First-principles data

1. rhombohedral Sb2Se3, atomically thin sheet, 3L: HSE06 theoretical band gap Eg 0.52 eV [lab value: bulk Sb2Se3 (phase not stated): band gap = 1.2 eV (direct, approximate value)]
2. CdHgS2 in P3m1: PW91 theoretical band gap Eg 0.26 eV
3. Se1 Te1 W1 in P-3m1: LDA (VWN) theoretical band gap Eg 0.61 eV
4. B2 N1 P1 in R3m: HSE06@PBE theoretical band gap Eg 1.03 eV